Computed values

Calculations on the aqueous oxidation of the Ge-Si bond of GeH3-SiH3 (a cluster model of SiGe) by H2O2 (3 further explicit waters, etchant at 1 mol/L, an alternative to the lowest path found, one-step oxidation) with r2SCAN-D4/SMD//B3LYP-D4 (remark: this method missed its lab check; ωB97M-V's barriers for Ge and SiGe are far above those from measured etch rates) yield an effective activation Gibbs energy at 25 °C (maximum rise above the lowest preceding minimum, reactants included) of 85.0 kJ/mol. With PBE0-D3(BJ)/SMD//B3LYP-D4, we obtain for the reaction in which Cl2 oxidizes the Si-Si bond of the silicon model cluster Si(SiH3)F2-SiH3 in water (alternative to the lowest reaction path found, via single-step oxidation, 3 extra explicit waters, c(etchant) = 1 mol/L) (remark: this method missed its lab check) an effective activation Gibbs energy at 25 °C (maximum rise above the lowest preceding minimum, reactants included) of 58.4 kJ/mol. Calculations on the oxidation of the Si-H bond in the SiGe cluster model Si(GeH3)(SiH3)(OH)-H by aqueous peracetic acid (3 further explicit waters, etchant at 1 mol/L, a second alternative to the lowest path found, one-step oxidation) with r2SCAN-D4/SMD//B3LYP-D4 (remark: this method missed its lab check) yield an effective activation Gibbs energy at 25 °C (maximum rise above the lowest preceding minimum, reactants included) of 64.6 kJ/mol. With PBE0-D3(BJ)/SMD//B3LYP-D4, we obtain for aq. HO2⁻ oxidation of GeH(SiH3)2-SiH3 (Ge-Si bond, cluster model for SiGe) (pathway other than the lowest located, oxidation via two or more elementary steps, 3 additional waters treated explicitly, 1 molar etchant) (remark: this method missed its lab check; ωB97M-V's barriers for Ge and SiGe are far above those from measured etch rates) an effective activation Gibbs energy at 25 °C (maximum rise above the lowest preceding minimum, reactants included) of 39.9 kJ/mol.